Computed values

Within harmonic transition-state theory on optB88-vdW//rev-vdW-DF2, the reaction CH3CHCHC* → CH2CHCHC* + H* on Ru(10-11) (remark: the same calculation in rev-vdW-DF2 missed its lab check on barriers) is found to have a log10(kf/s⁻¹) at 200 °C of 9.4, a log10(kf/s⁻¹) at 300 °C of 9.9, a log10(kf/s⁻¹) at 400 °C of 10.3 and a log10 of the reverse rate constant in s⁻¹ at 300 °C, per site at unit coverages of 5.7.